r²SCAN+rVV10 run on Hf0.5Zr0.5O2, tetragonal, S.G. P42/nmc, cation sites 6.25% Ba and 6.25% W, σ = 0, single SQS configuration, Hf14Zr14Ba2W2O64 (remark: the tetragonal cell is distorted, and is tetragonal only on average) finished: effective coordination number of W = 4.7, mean bond length of W = 1.862 Å, effective coordination number of O = 3.0, mean bond length of O = 2.116 Å